First-principles data

1. GaIn2AlN4 [Cmmm], on the lattice of ScIn2AlN4: DFT (r2SCAN) lowest optical phonon at the zone centre (negative if imaginary) -226.9 cm⁻¹
2. Zr3Ti3Ge2Sb [P-62m, hexagonal]: DFT (r2SCAN) lowest optical phonon at the zone centre (negative if imaginary) 107.6 cm⁻¹
3. Cu3Al [Imm2], on the lattice of Ag3Al: DFT (PBEsol) lowest optical phonon at the zone centre (negative if imaginary) 64.22 cm⁻¹
4. ordered In1.5Al0.5S3 [Cm, monoclinic]: r2SCAN+D3(BJ) lowest optical phonon at the zone centre (negative if imaginary) -36.39 cm⁻¹